[HSEsol] Ca-Mg compound Ca5Mg [#189], neutral Mg self-interstitial, 36 atoms/cell: density of states within about 0.4 eV of the Fermi level = 0.833 states/eV per atom
[optB88-vdW] In2Ag2Au2BiSb [#38]: density of states within about 0.4 eV of the Fermi level = 0.395 states/eV per atom
[v2-sregTM] scandium tin antimonide (Sc5Sn2Sb) [#140]: density of states within about 0.4 eV of the Fermi level = 1.132 states/eV per atom
[BEEF-vdW] Sc-Zr-Bi compound ScZrBi [#139]: density of states within about 0.4 eV of the Fermi level = 0.987 states/eV per atom
[r²SCAN] AlNbCN [#156], Hf-for-Nb substitution (next to 1 C and 4 N), 1/12 substitution: density of states within about 0.4 eV of the Fermi level = 0.166 states/eV per atom
[PBEsol] magnesium tantalum boride (MgTa3B8) [#191], Ag-for-Mg substitution, 1/4 substitution: density of states within about 0.4 eV of the Fermi level = 0.250 states/eV per atom
[r²SCAN] TiO [P-62m], Gd substituting for Ti (6-fold site), 1 in 18: density of states within about 0.4 eV of the Fermi level = 0.134 states/eV per atom, spin polarisation near the Fermi level = -0.27 %, net spin moment of the cell = 6.94 μB, largest spin moment on one atom = 6.753 μB
[r2SCAN+SOC] hafnium iridium antimonide (Hf6IrSb2) [#157], Bi-for-Sb substitution, 1/6 substitution: density of states within about 0.4 eV of the Fermi level = 0.574 states/eV per atom